Calculated properties

| formula | symmetry | method | elastic constant (C44) [GPa] | elastic constant (C55) [GPa] | elastic constant (C66) [GPa] |
|---|---|---|---|---|---|
| Ca2ScGaS5 | Cmc2_1 | r2SCAN | 30.1 | 36.9 | 34.3 |